Compound  System  Method  Remark  Activation barrier (from the adsorbed state) [eV]  Transition-state energy (relative to the separated reactants) [eV]  Reverse barrier (from the adsorbed products) [eV]  Overall barrier (largest rise from any state to a later one, desorption included) [eV]
α-cristobalite SiO₂(101) surface with a single-silanol density of 4.9 nm⁻²  reaction O-Hf(NEtMe)3* + tBuOH → O-Hf(NEtMe)2(OtBu)* + HNEtMe (co-reactant's ligand exchange; following O-H* + Hf(NEtMe)4 → O-Hf(NEtMe)3* + HNEtMe; the grafted Hf is bonded to one O and one OH of the surface), surface cell area 1.63 nm²  HSE06-D3(BJ)//r²SCAN+rVV10  r2SCAN+rVV10 missed its lab check on barriers; a higher saddle may lie on the way; a lower path may exist  0.76  -0.19  1.11  0.76